Simulation summary

- AlCl₃ on 4H-SiC(0001) terminated by one H atom per surface Si atom, coverage 1.02 per nm², intact: r2SCAN+rVV10 shortest Al(adsorbate)-H(surface) bond length 2.05 Å, largest Δd(Al-Cl) on adsorption 0.018 Å
- TMA on Si(111) whose top Si atoms each carry one H, coverage 0.87 per nm², intact: r2SCAN+rVV10 shortest Al(adsorbate)-H(surface) bond length 2.08 Å